compound	symmetry	system	theory	work function [eV]
In5 Ti2 Zr1	I4/mmm, No. 139	(100) facet, 10.6 Å thick film	HSE	4.16